Simulation summary

AMSET without the carriers' screening of phonons (r2SCAN's bands fitted to HSE06's, with spin-orbit coupling) run on LiZn2F5 [C2/c], temperature: 900, bands: hse06, carriers: electrons, doping: 19 finished: electron mobility at 900 K (AMSET) = 3 cm² V⁻¹ s⁻¹, electron mobility μ_e at 900 K along the second-highest-mobility axis (AMSET) = 3 cm² V⁻¹ s⁻¹, POP share of the total electron scattering rate at 900 K (pure crystal) = 99 %, electron POP scattering rate at 900 K (undoped crystal) = 1049.9 per ps, μ_e (n = 10¹⁹ cm⁻³, 900 K, AMSET) = 3 cm² V⁻¹ s⁻¹, electrical conductivity at an electron concentration of 10¹⁹ cm⁻³ and 900 K (AMSET) = 4 S/cm
an optimally tuned hybrid (PBE-based, with a spin-orbit correction) run on LaSiBO₅ stillwellite [P3₁, no. 144] finished: calculated E_g^dir − E_g (optimally tuned hybrid) = 0.00 eV
Eliashberg theory (on r2SCAN's linear response, with PBEsol's spin-orbit correction) run on LaPtAl₃ [I4mm, no. 107] finished: λ⟨ω²⟩ (r2SCAN, with any SOC correction) = 201 meV², logarithmic average phonon frequency ω_log in r2SCAN, including any spin-orbit correction = 15.5 meV
r2SCAN run on sulvanite-type Cu₃TaSe₄(100) surface (remark: may be polar) finished: surface energy per unit area = 0.64 J/m2